First-principles data

According to r2SCAN meta-GGA, Ti substituting for Si in K2NiF4-type Ca2SiO4 (I4/mmm) (1 in 5) has a calculated largest gap near E$_F$ of 3.669 eV and a calculated E$_{gap}$ (HOMO-LUMO) of 3.669 eV.